DFT results

[GGA-PBEsol] SiTa (I-4m2): volume = 16.5 Å³ per atom
[rVV10] tetragonal AuBF5 (P4/n, no. 85): energy of formation = -2.02 eV per atom